{"formula": "Zr₅Ru₄Ag", "sg": "P4/mmm", "xc": "r²SCAN", "plasma energy ħω_p [eV]": 3.83, "square root of the mean-square Fermi velocity [×10⁵ m/s]": 4.98, "ρλ [×10⁻¹⁶ Ω m²]": 18.2, "plasma frequency along the direction where it is lowest [eV]": 2.41, "maximum plasma frequency [eV]": 4.36, "ρ_0λ along the best axis [×10⁻¹⁶ Ω m²]": 13.9}
{"formula": "Mo2Mn3Si", "sg": "R-3m", "xc": "r²SCAN", "plasma energy ħω_p [eV]": 2.07, "square root of the mean-square Fermi velocity [×10⁵ m/s]": 1.88, "ρλ [×10⁻¹⁶ Ω m²]": 23.2, "plasma frequency along the direction where it is lowest [eV]": 2.01, "maximum plasma frequency [eV]": 2.10, "ρ_0λ along the best axis [×10⁻¹⁶ Ω m²]": 23.1}
{"formula": "MgRh₇", "sg": "Fm-3m", "xc": "r²SCAN", "plasma energy ħω_p [eV]": 7.21, "square root of the mean-square Fermi velocity [×10⁵ m/s]": 5.61, "ρλ [×10⁻¹⁶ Ω m²]": 5.67}
{"formula": "LaY₄Te₅", "sg": "Immm", "xc": "r2SCAN+rVV10", "plasma energy ħω_p [eV]": 5.06, "square root of the mean-square Fermi velocity [×10⁵ m/s]": 6.99, "ρλ [×10⁻¹⁶ Ω m²]": 14.2, "plasma frequency along the direction where it is lowest [eV]": 4.59, "maximum plasma frequency [eV]": 5.39, "ρ_0λ along the best axis [×10⁻¹⁶ Ω m²]": 12.6}
{"formula": "ordered TiGa₀.₅Al₂.₅", "sg": "Pbam", "xc": "r²SCAN", "plasma energy ħω_p [eV]": 5.12, "square root of the mean-square Fermi velocity [×10⁵ m/s]": 5.42, "ρλ [×10⁻¹⁶ Ω m²]": 11.3, "plasma frequency along the direction where it is lowest [eV]": 4.77, "maximum plasma frequency [eV]": 5.37, "ρ_0λ along the best axis [×10⁻¹⁶ Ω m²]": 10.9}
{"formula": "Li₄CeCu₃F₁₂", "sg": "Im-3", "xc": "r2SCAN+U", "plasma energy ħω_p [eV]": 0.14, "square root of the mean-square Fermi velocity [×10⁵ m/s]": 0.08, "ρλ [×10⁻¹⁶ Ω m²]": 214, "charge-current spin polarization P_j [%]": -100}
{"formula": "UNpFeIr", "sg": "F-43m", "xc": "r²SCAN", "plasma energy ħω_p [eV]": 1.74, "square root of the mean-square Fermi velocity [×10⁵ m/s]": 1.97, "ρλ [×10⁻¹⁶ Ω m²]": 34.4, "charge-current spin polarization P_j [%]": 86}
{"formula": "InNb₄S₈", "sg": "P6₃/mmc", "xc": "r²SCAN", "plasma energy ħω_p [eV]": 2.05, "square root of the mean-square Fermi velocity [×10⁵ m/s]": 3.20, "ρλ [×10⁻¹⁶ Ω m²]": 39.4, "plasma frequency along the direction where it is lowest [eV]": 1.99, "maximum plasma frequency [eV]": 2.08, "ρ_0λ along the best axis [×10⁻¹⁶ Ω m²]": 34.7}